Compound, Space group, System, Theory, Remark, Result
Tl, Fm-3m, -, GGA-PBE, -, density of states within about 0.2 eV of the Fermi energy 0.666 states/eV per atom; avg. Fermi velocity v_F 10.06 10⁵ m/s
HgGa2As2, No. 65, -, DFT-LDA, doubtful, density of states within about 0.2 eV of the Fermi energy 0.388 states/eV per atom
NiAg2Al5, Pmm2, -, GGA-PBE, -, density of states within about 0.2 eV of the Fermi energy 0.358 states/eV per atom
MnFeO3, R3c, at 6 GPa, PBE+U, doubtful, density of states within about 0.2 eV of the Fermi energy 0.386 states/eV per atom; spin polarization near the Fermi level -14.13 %
RuIr, No. 156, -, revPBE, -, density of states within about 0.2 eV of the Fermi energy 0.878 states/eV per atom
HfVN2, No. 187, +2.4% biaxial strain in the (0001) plane, DFT-LDA, -, density of states within about 0.2 eV of the Fermi energy 0.559 states/eV per atom; avg. Fermi velocity v_F 3.138 10⁵ m/s; E_strain 20.91 meV/atom; ⟨σ_∥⟩ (tension positive) 13.50 GPa
TaWS2Se2, No. 156, "+1.5% biaxial strain in the (0001) plane, other dimensions held", r2SCAN+rVV10, "doubtful: the average over energy may be far from the value at the Fermi level itself, and can even change the other way", density of states within about 0.2 eV of the Fermi energy 0.427 states/eV per atom
Co3GeSi4, R3, -, r2SCAN+rVV10, -, density of states within about 0.2 eV of the Fermi energy 0.605 states/eV per atom